Crystal & Space group & System & Method & Result \\
\hline
thortveitite-type In2Ge2O7 & C2/m, #12 & (001) in-plane biaxial strain of +3%, no out-of-plane cell relaxation & PBEsol & nearest-neighbor distance averaged over all atoms 1.848 angstrom; minimum first-shell distance around Ge 1.747 angstrom; largest Ge–ligand distance in the first coordination shell 1.788 angstrom \\
Ge2SSe & - & nanosheet, in-plane ε_xx = ε_yy = -1.2% & PBEsol & nearest-neighbor distance averaged over all atoms 2.445 angstrom; thickness t measured between outermost atomic centres 2.499 angstrom; minimum first-shell distance around Ge 2.369 angstrom; largest Ge–ligand distance in the first coordination shell 2.914 angstrom \\
ZnSiN2 & P3m1 & +3.6% biaxial strain in the (0001) plane, other dimensions held & PBEsol & nearest-neighbor distance averaged over all atoms 1.812 angstrom; minimum first-shell distance around N 1.672 angstrom; largest N–ligand distance in the first coordination shell 2.137 angstrom \\
VPt2Se6 & C2/m, #12 & (001) in-plane biaxial strain of -4.5%, no out-of-plane cell relaxation & PBE+D3(BJ) & nearest-neighbor distance averaged over all atoms 2.479 angstrom; minimum first-shell distance around Pt 2.485 angstrom; largest Pt–ligand distance in the first coordination shell 2.511 angstrom \\
Cd2SSe & R-3m & on the lattice of Sn2SSe & PBEsol & nearest-neighbor distance averaged over all atoms 2.900 angstrom; average nearest-neighbor distance at the 6-coordinate Cd site 2.918 angstrom \\
GeBi3SbS7 & P3m1, #156 & (0001) in-plane biaxial strain of -3%, no out-of-plane cell relaxation & rev-vdW-DF2 & nearest-neighbor distance averaged over all atoms 2.714 angstrom; minimum first-shell distance around Sb 2.658 angstrom; largest Sb–ligand distance in the first coordination shell 2.878 angstrom \\
Cd2Ta2O7 & Fd-3m, #227 & +6.75% [001]/[110] shear strain & PBEsol & nearest-neighbor distance averaged over all atoms 2.033 angstrom; minimum first-shell distance around Cd 2.196 angstrom; largest Cd–ligand distance in the first coordination shell 2.307 angstrom \\
PtCu & R-3m & on the lattice of PtAg & PBEsol & nearest-neighbor distance averaged over all atoms 2.779 angstrom; average nearest-neighbor distance at the 12-coordinate Cu site 2.806 angstrom \\